First-principles data

r2SCAN+SOC run on calcium gold germanide CaAu2Ge2 [I4/mmm], neutral antisite Ca on the Au sublattice (Ca_Au), 25-atom host supercell finished: density of states N(E) averaged over approximately EF ± 0.4 eV = 0.287 states/eV per atom
TM run on lanthanum copper zinc silicide La2CuZnSi2 [P-6m2], neutral La vacancy defect (Vac_La), 24-atom host supercell finished: density of states N(E) averaged over approximately EF ± 0.4 eV = 0.553 states/eV per atom
GGA-PBEsol run on manganese zinc carbide Mn3ZnC2 [P63/mmc], Cr-for-Mn substitution (Cr_Mn) (3-fold site), 1 in every 24 substituted finished: density of states N(E) averaged over approximately EF ± 0.4 eV = 0.605 states/eV per atom, spin polarization near the Fermi level = -8.64 %, net μ_spin per cell = 41.77 μB, largest atomic spin magnetic moment = 1.912 μB
vdW-DF-C09 run on Pt-Pd-Bi compound PtPd14Bi [Amm2], neutral Pd vacancy defect (Vac_Pd) (site 2 of 7), 32-atom host supercell finished: density of states N(E) averaged over approximately EF ± 0.4 eV = 1.463 states/eV per atom
rev-vdW-DF2 run on Sr7CaSb2As2 [Imma], dopants far apart finished: density of states N(E) averaged over approximately EF ± 0.4 eV = 0.500 states/eV per atom
BEEF-vdW run on Sr-Pt-Sn compound Sr5Pt2Sn [Fmmm], Zn-for-Pt substitution (Zn_Pt), 1 in every 8 substituted finished: density of states N(E) averaged over approximately EF ± 0.4 eV = 0.600 states/eV per atom
GGA-PBEsol run on Ir-Cu-Zn compound Ir2CuZn5 [I4/mmm], Cd-for-Zn substitution (Cd_Zn) (next to 2 Cu, 4 Ir and 6 Zn), 1 in every 20 substituted finished: density of states N(E) averaged over approximately EF ± 0.4 eV = 0.347 states/eV per atom
r²SCAN run on W-Mo compound WMo7 [R-3m] finished: density of states N(E) averaged over approximately EF ± 0.4 eV = 0.606 states/eV per atom
HSE run on Ru-Co-Ni-Al compound Ru2CoNi2Al3 [R3m], neutral Ru vacancy defect (Vac_Ru) (8-fold site), 32-atom host supercell finished: density of states N(E) averaged over approximately EF ± 0.4 eV = 0.225 states/eV per atom, spin polarization near the Fermi level = -1.80 %, net μ_spin per cell = 11.02 μB, largest atomic spin magnetic moment = 2.297 μB
HSE run on ZrPd3Ge3Si [Pm], neutral Zr vacancy defect (Vac_Zr), 32-atom host supercell finished: density of states N(E) averaged over approximately EF ± 0.4 eV = 0.358 states/eV per atom
GGA-PBEsol run on Ba3In3Ga2 [P63/mmc], neutral Ba vacancy (18-fold site), 32-atom cell finished: density of states N(E) averaged over approximately EF ± 0.4 eV = 0.580 states/eV per atom
N12 run on Sc3As2Te [P63/mmc] finished: density of states N(E) averaged over approximately EF ± 0.4 eV = 0.311 states/eV per atom
HSE run on vanadium hafnium tantalum carbide VHfTaC3 [P3m1], neutral Hf vacancy defect (Va_Hf) (site 1 of 2), 48-atom host supercell finished: density of states N(E) averaged over approximately EF ± 0.4 eV = 0.199 states/eV per atom
GGA-PBEsol run on strontium yttrium selenide Sr4YSe5 [I4/m], S-for-Se substitution (S_Se) (next to 4 Sr and 2 Y), 1 in every 15 substituted finished: density of states N(E) averaged over approximately EF ± 0.4 eV = 0.252 states/eV per atom
HSE run on barium iridium oxide BaIr2O6 [P-31m], neutral interstitial O (O_i), 27-atom host supercell finished: density of states N(E) averaged over approximately EF ± 0.4 eV = 0.241 states/eV per atom
optB88-vdW run on Sn4SiGe5 [Cm], neutral Si-on-Sn antisite (site 2 of 4), 30-atom cell finished: density of states N(E) averaged over approximately EF ± 0.4 eV = 0.108 states/eV per atom
HSE run on Hf-W-Cr compound HfWCr4 [F-43m], neutral Cr vacancy defect (Vac_Cr), 24-atom host supercell finished: density of states N(E) averaged over approximately EF ± 0.4 eV = 0.517 states/eV per atom
HSE run on ytterbium copper antimonide YbCuSb [Cmc21] finished: density of states N(E) averaged over approximately EF ± 0.4 eV = 0.060 states/eV per atom
SOGGA11 run on fluorite-type cobalt disilicide finished: density of states N(E) averaged over approximately EF ± 0.4 eV = 0.375 states/eV per atom, isotropic shear modulus μ (Hill approximation) = 58.52 GPa, aggregate Young's modulus Y (VRH) = 156.5 GPa, elastic constant C11 = 211.1 GPa, elastic constant C12 = 135.1 GPa, elastic constant C44 = 78.16 GPa [observed: Young's modulus 160 GPa, C11 225 GPa (single crystal, 298 K, ultrasonic), C12 138 GPa (single crystal, 298 K, ultrasonic), C44 84 GPa (single crystal, 298 K, ultrasonic)]
r²SCAN run on Ta-Nb-W compound TaNbW6 [Cmmm], neutral antisite Nb on the Ta sublattice (Nb_Ta), 32-atom host supercell finished: density of states N(E) averaged over approximately EF ± 0.4 eV = 0.397 states/eV per atom
rMS-RPBEl run on Mg-In-Sn compound Mg12InSn3 [P4/mmm], neutral Mg vacancy defect (Vac_Mg) (site 5 of 5), 32-atom host supercell (remark: doubtful) finished: density of states N(E) averaged over approximately EF ± 0.4 eV = 0.362 states/eV per atom
GGA-PBEsol run on Y-Fe-Ir-Ga compound Y2FeIrGa4 [Amm2], neutral antisite Fe on the Ga sublattice (Fe_Ga) (next to 1 Fe, 1 Ga and 2 Ir), 32-atom host supercell (remark: not the ground state) finished: density of states N(E) averaged over approximately EF ± 0.4 eV = 0.772 states/eV per atom, spin polarization near the Fermi level = -24.99 %, net μ_spin per cell = 9.503 μB, largest atomic spin magnetic moment = 2.290 μB
r²SCAN run on Mn4Co6SiGe [Amm2] finished: density of states N(E) averaged over approximately EF ± 0.4 eV = 0.618 states/eV per atom, spin polarization near the Fermi level = 34.04 %, largest atomic spin magnetic moment = 3.383 μB, ΔH_mix relative to Mn2Co3Si (Cmmm) and Mn2Co3Ge (Cmmm) = 3.456 meV per atom
HSE run on Sr-Ru-Ir-Ga compound SrRu2IrGa4 [R-3m], neutral Ir vacancy defect (Vac_Ir), 32-atom host supercell finished: density of states N(E) averaged over approximately EF ± 0.4 eV = 0.402 states/eV per atom